Simulation summary

hybrid DFT (HSE06) predicts that a vacancy of Si next to interstitial H in diamond cubic Si (Fd-3m) (charge -1, spin 1, about C3v symmetry, nucleus: Si with 4 Si at 2.36 to 2.37 Å, 3.98 Å from the atom with the most spin, mean of 6 alike) (remark: the ground state is unsure; the isotropic part lacks core polarization) has a ²⁹Si a_iso of -12.8 MHz and an anisotropic HF interaction constant b for ²⁹Si (defined by A∥ = a + 2b) of -2.00 MHz.